{"formula": "a bilayer of GaSe-type Ga2SSe (Se-Ga-Ga-S from the bottom) on SnS2 midway between AbC AbbA and AbC BccB stacking", "case": "sites lettered from the bottom, anions in capitals, strained to a common lattice", "xc": "r2SCAN+rVV10", "remark": "not checked against measurements", "energy relative to AbC AbbA stacking [meV per unit cell]": 13.25, "interlayer spacing between the facing atomic planes [Å]": 3.313, "electrostatic potential step (vacuum above minus below) [mV]": -173.9}
{"formula": "non-crystalline In–Ga–Zn oxide with [In]:[Ga]:[Zn] = 2:3:1", "case": "Ga atom (bonded to 4 O; 2.96 Å from the defect) at interstitial H (charge -1; as a hydroxyl; nearest metals In at 2.6 Å, Ga at 2.8 Å, In at 2.9 Å, Ga at 3.0 Å and In at 3.1 Å)", "xc": "r²SCAN", "remark": "such values missed their lab check; a learned potential made the glass; metals trap two of the electrons, and in HSE06 such forms are almost never as stable as charge +1; includes a lasting rearrangement of the glass", "quadrupole coupling C_Q of ⁷¹Ga [MHz]": 19.5, "field-gradient asymmetry η": 0.50}
{"formula": "BAs", "sg": "F-43m", "case": "under a constant hydrostatic tension of 2 GPa, in tension along [100], other stresses relaxed, stress and strain counted from the hydrostatic state", "xc": "GGA-PBEsol", "remark": "not checked against measurements", "ideal tensile strength (first peak of the true stress) [GPa]": 48.1, "engineering tensile strain at the peak stress [%]": 30}
{"formula": "monoclinic zirconium dioxide", "sg": "P2_1/c, #14", "case": "Nb(Zr) center, charge 0, spin 1/2, about C1 symmetry, nucleus: O with 1 Nb at 2.13 Å and 3 Zr at 2.16 to 2.27 Å, 2.13 Å from the atom with the most spin", "xc": "r2SCAN on HSE06 geometries", "remark": "the sign means little, as η is near 1", "quadrupole coupling eQVzz/h of ¹⁷O [MHz]": 1.13}
{"formula": "reaction in which H2SO5 in water oxidizes the silicon–germanium bond of the SiGe model cluster Si(GeH3)3-GeH3", "case": "3 additional explicit water molecules, 1 M preassociated etchant, single-step oxidation", "xc": "ωB97M-V/SMD//B3LYP-D4", "remark": "this method missed its lab check; probably too high, as this functional overestimates saddles with a long O-O bond", "Gibbs energy of the transition state relative to the separated reactants (Si-O forms, Ge-O forms, Si-Ge breaks, O-O breaks and 2 H transfers, 25 °C) [kJ/mol]": 140.2}
{"formula": "H–Ge(111) (one H on each surface Ge)", "case": "ordered monolayer of the alkene C20H40 (Ge-H* + R-CH=CH2 → Ge-CH2CH2R*, R = octadecyl), 3.61 molecules/nm², 1 per cell", "xc": "r2SCAN+rVV10 on rev-vdW-DF2 geometries", "remark": "this kind of calculation missed its lab check; such changes were mostly too negative", "change in work function on coating (the step in the vacuum level, with no band bending) [eV]": -0.70}
{"formula": "bare tetragonal SrTiO3(001), SrO-ended", "case": "ordered monolayer of the alcohol C18H38O (R-OH → RO* + H*, R = octadecyl, H* on a surface anion), 4.95 molecules/nm², 3 per cell", "xc": "rev-vdW-DF2", "number of gauche bonds in the tails [per cell]": 0, "mean number of bonds to the surface [per molecule]": 2, "mean bond length from the molecule's O to the surface's Sr [Å]": 2.55}
{"formula": "gaseous SeHMe", "case": "name: hydrido(methyl)selenium", "xc": "binary-encounter-Bethe (BEB) theory on G0W0 levels//ωB97X-D3(BJ)", "remark": "not checked against measurements", "total electron-impact ionization cross section at 70 eV [Å²]": 8.19, "total electron-impact ionization cross section at 100 eV [Å²]": 7.66, "total electron-impact ionization cross section at 200 eV [Å²]": 5.74, "total electron-impact ionization cross section at 500 eV [Å²]": 3.22, "total electron-impact ionization cross section at 1000 eV [Å²]": 1.91}
{"formula": "Si-N bond scission by aqueous HF in Si(OH)3-NHSiH3 (a model cluster for Si3N4)", "case": "1 M etchant, 2 more waters treated explicitly, associative channel", "xc": "ωB97M-V/SMD//B3LYP-D4", "remark": "this method missed its lab check; the change with temperature is unreliable; ωB97M-V's Si-N barriers are far below those from measured etch rates", "Gibbs energy barrier at 80 °C (largest rise from the reactants or any minimum reached first) [kJ/mol]": 67.0, "log10 of the Eyring rate per bond in s⁻¹ (80 °C, 1 mol/L of etchant)": 3.0}
{"formula": "indium gallium oxide (amorphous, 1 In per 5 Ga)", "case": "O vacancy holding one H (charge 0; as H on metal; the missing O was bonded to 1 In and 2 Ga; nearest metals Ga at 1.9 Å, In at 2.2 Å, Ga at 2.3 Å, Ga at 3.1 Å and Ga at 3.5 Å)", "xc": "LAK on r2SCAN geometries", "remark": "not checked against measurements; a learned potential made the glass; this form is never the stable one in HSE06", "standard deviation of the whole ESR pattern from In, Ga and H hyperfine splittings [mT]": 362.9, "standard deviation of the whole ESR pattern from In, Ga and H hyperfine splittings (without the nucleus that adds most) [mT]": 21.4, "participation ratio of the spin (as a share of a cell of about 180 atoms)": 0.039}
{"formula": "4H-silicon carbide", "case": "V(C)–P(C), hh configuration (hexagonal C site + hexagonal C site), total magnetic moment 1 μB for q = 0 and 0 μB for q = -1", "xc": "HSE06 + one-dimensional multiphonon theory", "remark": "one charge is never the lowest (negative U); the carrier changes its orbital on the way; such values missed their lab check badly, and real capture can be far faster", "direct multiphonon capture cross-section at 300 K (electron capture at charge 0) [cm²]": 2.1e-15, "direct multiphonon capture cross-section at 150 K (electron capture at charge 0) [cm²]": 1.7e-15, "direct multiphonon capture cross-section at 450 K (electron capture at charge 0) [cm²]": 2.4e-15, "direct multiphonon capture coefficient at 300 K (electron capture at charge 0) [cm³/s]": 4e-08, "activation energy of the capture cross-section near 300 K (electron capture at charge 0) [eV]": 0.01}
{"formula": "substitutional Pd on a top-layer Si site of the Ru/Si-terminated CsCl-structure RuSi(110) surface", "xc": "rev-vdW-DF2", "height of Pd above the clean surface's top atoms [Å]": 0.30, "displacement of Pd from the lattice site [Å]": 0.30, "distance from Pd to the nearest Si [Å]": 2.66, "distance from Pd to the nearest Ru [Å]": 2.71, "Bader charge of Pd [e]": -0.25, "largest displacement of a host atom [Å]": 0.29}
{"formula": "(101) surface of α-cristobalite SiO2 with 4.9 Q³ silanols/nm²", "case": "band of the Mo-N stretch of N bonded to two C and Mo (3 modes per cell) at the reacting site after the step O-H* + Mo(NMe2)4 → O-Mo(NMe2)3* + HNMe2, computational cell 1.6 nm² in area", "xc": "GGA-PBEsol", "remark": "not checked against measurements; the product may have lower forms; less sure, as it couples to atoms that were held; rough, from few k-points", "infrared intensity (per cell, summed over both in-plane directions) [km/mol]": 65}
{"formula": "non-crystalline In–Ga–Zn oxide with [In]:[Ga]:[Zn] = 1:4:1", "case": "Ga atom (bonded to 4 O at 1.83 to 1.87 Å), defect-free, melt-quenched sample 4", "xc": "r2SCAN with semicore states", "remark": "such values missed their lab check; a learned potential made the glass", "quadrupole coupling C_Q of ⁷¹Ga [MHz]": -11.7}
{"formula": "Al3O3N glass", "case": "reaction Al-O + H2 → Al-H + H-O of one molecule with one Al-O bond, at one 1.78 Å bond picked for a low product, with the attacked Al bonded to 4 O and 1 N, and the leaving O to 3 Al at angles of 131° and 134° to the bond", "xc": "r2SCAN on r2SCAN+rVV10 geometries", "remark": "barely checked against measurements; a learned potential made the glass; other bonds change too; probably about 0.2 eV too low, to judge by coupled cluster on molecules; the search is unsure in glasses with a metal; the attacked bond doesn't fully break", "transition-state energy (relative to the free gas and the empty glass) [eV]": 1.76, "activation barrier (from the molecule's lowest state beside the bond) [eV]": 0.93}
{"formula": "rhombohedral LAO", "sg": "R-3c, #167", "case": "H(i)–Ca(La), charge 0, C1 symmetry, atom: the defect's H, with 1 O, 1 Ca and 1 La as neighbours", "xc": "r²SCAN", "distance H···O (to the nearest acceptor that the O-H faces) [Å]": 1.69, "distance O···O (to the nearest acceptor that the O-H faces) [Å]": 2.54, "angle O-H···O (to the nearest acceptor that the O-H faces) [degrees]": 141}
{"formula": "polar orthorhombic (Pca21) Hf0.5Zr0.5O2 with uncompensated vacancies on 1.56% of the O sites", "case": "clamped to the polar phase's (111) plane at -2% biaxial strain, in its own lowest orientation, one quasi-random Hf16Zr16O63 cell", "xc": "r²SCAN", "remark": "not checked against measurements", "calculated band gap (counting any defect levels) [eV]": 1.71}
{"formula": "the reaction HCOOH* → COOH* + H* on Ir(111) precovered with 1.2 (EtCp) per nm²", "case": "1.61 nm² cell", "xc": "optB88-vdW//rev-vdW-DF2", "remark": "not checked against measurements", "reaction energy (each species adsorbed separately) [eV]": -0.63}
{"formula": "diffusion of the interstitial C in bulk C54 TiSi2", "xc": "r2SCAN+rVV10", "remark": "the same calculation in r2SCAN missed its lab check", "migration barrier [eV]": 0.99}
{"formula": "HZO", "sg": "Pc, #7", "case": "La(Zr)–F(O), polar orthorhombic phase, Hf and Zr in alternate (001) planes, charge +1, spin 1/2, on the O site with 2 Hf and 1 Zr at a mean 2.11 Å, about C1 symmetry, nucleus: Hf with 7 O at 2.01 to 2.33 Å, 2.09 Å from the atom with the most spin", "xc": "DD-PBE0 on HSE06 geometries", "remark": "a lower, rearranged state exists; the isotropic part lacks core polarization", "isotropic ¹⁷⁷Hf hyperfine coupling a [MHz]": -23.1, "axial ¹⁷⁷Hf hyperfine coupling b (A∥ = a + 2b) [MHz]": -0.98}
{"formula": "thallium-doped R3m InGaZnO4 with a dopant concentration of 1.4×10²¹ cm⁻³ (11.1% of the zinc sites)", "case": "Ga/Zn layer-ordered crystal, periodic neutral dopants, pristine r2SCAN cell, no SOC", "xc": "r²SCAN", "remark": "the same calculation in HSE06 missed its lab check", "calculated change in the band gap on doping (between the host-like band edges) [eV]": -0.195}
{"formula": "bcc niobium metal", "case": "V(Nb)–Cr(Nb), in the most stable geometry along its diffusion pathway", "xc": "GGA-PBEsol", "remark": "this method missed its lab check", "relaxation volume [Å³]": -14.3}
{"formula": "substitutional Bi on the Mo site in freestanding 2H-MoTe2 monolayer", "xc": "HSE", "remark": "the spin is unsure; such sites, shapes and spins missed their lab check", "net spin moment (charge +1) [μB]": 2, "net spin moment (charge 0) [μB]": 3}
{"formula": "V at the Ru(0001)/β-Si3N4(0001) coincidence interface", "case": "substituting for Ru 3.1 Å from the interface plane, one solute atom per 1.58 nm², matched at 25:3 surface cells, rotated by 30°, Si3N4 strained by 2.6% and 2.6%", "xc": "r²SCAN", "remark": "not checked against measurements; an idealized interface, with no sites tried inside the Si3N4", "segregation energy from a substitutional site in bulk Ru (negative if bound) [eV]": -0.54}
{"formula": "rutile titania", "sg": "P4_2/mnm, #136", "case": "Y(Ti) center, charge 0, spin 1/2, about C1 symmetry, nucleus: O with 3 Ti at 1.93 to 2.04 Å, 2.73 Å from the atom with the most spin", "xc": "HSE", "principal ¹⁷O hyperfine value (smallest in size) [MHz]": -0.95, "principal ¹⁷O hyperfine value (middle in size) [MHz]": -1.27, "principal ¹⁷O hyperfine value (largest in size) [MHz]": -17.3, "core-polarization part of the isotropic ¹⁷O hyperfine coupling [MHz]": 4.47}
{"formula": "Ru", "sg": "P63/mmc", "case": "cleavage through a sheet of Zr on Ru sites in the (0001) plane, 3.95 Zr per nm² or 1 per 4 primitive cells of the plane, neutral cell, cut between atomic planes 2.13 Å apart", "xc": "RPBE on rescaled r2SCAN geometries", "remark": "the same calculation in r2SCAN missed its lab check", "change in the relaxed work of separation per Zr atom (its segregation energy from the crystal to the new surface, negative if it embrittles) [eV]": -0.84, "relative change in the relaxed work of separation (from the pure crystal's) [%]": -10.7}
{"formula": "ScAl", "sg": "Pm-3m", "case": "free-standing 2.87 nm thick (100) film, 17 atomic layers, both faces Al-terminated, 300 K, current along [010]", "xc": "r²SCAN", "remark": "not checked against measurements", "ballistic conductance per width (Fermi level shifted by -0.2 eV) [G₀/nm]": 14.7, "ballistic conductance per width (Fermi level shifted by -0.1 eV) [G₀/nm]": 14.2, "ballistic conductance per width (Fermi level shifted by +0.1 eV) [G₀/nm]": 13.1, "ballistic conductance per width (Fermi level shifted by +0.2 eV) [G₀/nm]": 13.3}
{"formula": "rutile GeO2", "sg": "P42/mnm", "case": "N on O's site, net spin 0 μB at charge +5 and 1 μB at charge +4, in a metastable form at charge +5", "xc": "DD-r2SCAN", "remark": "it has rearranged away from the named sites; the same atoms are lower as another defect; an unsure charge correction", "transition level above valence band (+5/+4) [eV]": 0.46, "transition level below conduction band (+5/+4) [eV]": 4.54}
{"formula": "cubic Y2O3", "sg": "Ia-3", "case": "Al on Y's site next to Ge on Y's site, charge +1, C1 symmetry, further mode above the host's phonon bands: the 2nd highest of 3, largest on an O with 1 Ge, 3 Y and 3 O as neighbours", "xc": "r²SCAN", "harmonic wavenumber [cm-1]": 671}
{"formula": "non-crystalline In–Ga–Zn oxide with [In]:[Ga]:[Zn] = 5:1:6", "case": "Zn atom (bonded to 4 O; 3.41 Å from the defect) at an O vacancy (charge +2; the missing O was bonded to 1 In and 2 Zn; nearest metals In at 2.2 Å, Zn at 2.7 Å, Zn at 2.8 Å, Zn at 2.8 Å and Zn at 3.0 Å)", "xc": "LAK on r2SCAN geometries", "remark": "such values missed their lab check; a learned potential made the glass; includes a lasting rearrangement of the glass", "quadrupole coupling C_Q of ⁶⁷Zn [MHz]": 22.6}
{"formula": "dissociation of adsorbed SiICH3 into adsorbed SiCH3 and I on Mo/Si-terminated tetragonal MoSi2(110)", "xc": "RPBE//rev-vdW-DF2", "remark": "the saddle has no imaginary mode on a rigid slab", "activation barrier from the adsorbed reactant [eV]": 0.03}
{"formula": "gas-phase reaction YCp2Br → YCp2 + Br", "xc": "PBE0-D3(BJ)", "remark": "not checked against measurements", "reaction entropy at 298 K and 1 bar [J/(mol K)]": 127}